HSE06 (partly with r2SCAN force constants) + T-matrix and Boltzmann transport run on 4H-silicon carbide (P6₃mc, #186), scandium-on-carbon substitution (Sc(C)), 4H polytype, hexagonal C site, charge state +1, Sc relaxed off-center, resembling a vacancy-interstitial pair, free-carrier scattering neglected, directionally averaged (remark: the same calculation in r2SCAN missed its lab check on dopants that give free carriers; the defect's scattering is probably a little low; from a small supercell, whose images affect the defect strongly) finished: k_L (300 K, defect conc. 1e17 cm⁻³) = 470 W/(m·K), phonon heat conductivity for 1 × 10¹⁸ defects per cubic centimetre at 300 K = 454 W/(m·K), lattice heat conductivity for 1 × 10¹⁹ defects per cubic centimeter at 300 K = 358 W/(m·K), phonon thermal conductivity at 300 K and a defect density of 1 × 10²⁰ cm⁻³ = 186 W/(m·K)